compound; space group; method; remark; Ba2Ru3O10–Ca2Ru3O10 mixing energy (C2/m endmembers as reference) [meV per atom]
BaCaRu3O10; Cm; GAM; doubtful: it includes the strain energy of another functional's geometry; -0.580